1. Nb3Si2 (P4/mbm), pressure: 10 GPa: r2SCAN volume per atom 15.2 Å^3/atom